Calculated properties

r2SCAN run on EuHg (110) in Pm-3m, #221, film thickness 10.7 Å finished: spin polarisation near the Fermi level = 27.56 %, largest spin moment on one atom = 7.023 μB
r2SCAN run on MnPt2Al (110) in P4/mmm, #123, film thickness 4.0 Å (remark: not the ground state; doubtful) finished: spin polarisation near the Fermi level = -23.26 %
PBEsol run on ZrNb4Mn5 in P4/mmm, (110) surface, 4.3 Å film finished: spin polarisation near the Fermi level = -32.31 %, largest spin moment on one atom = 1.716 μB
PBEsol run on YbCo2 in Fd-3m finished: spin polarisation near the Fermi level = -59.97 %, largest spin moment on one atom = 1.367 μB
MS-B86bl run on La3CeCu2O8 in Amm2, #38 finished: spin polarisation near the Fermi level = 35.75 %, largest spin moment on one atom = 0.175 μB
HSE12s run on Fe6PdNi5 in Cmmm, #65 (remark: doubtful: the cells may be in different spin or electronic states, so their differences needn't come from the stated change) finished: spin polarisation near the Fermi level = -51.24 %, largest spin moment on one atom = 3.461 μB
LDA run on CrSnO2 in P6_3/mmc, #194 finished: spin polarisation near the Fermi level = 48.95 %, largest spin moment on one atom = 2.820 μB
r2SCAN run on YVGe (100) in P4/nmm, #129, film thickness 3.9 Å finished: spin polarisation near the Fermi level = 46.42 %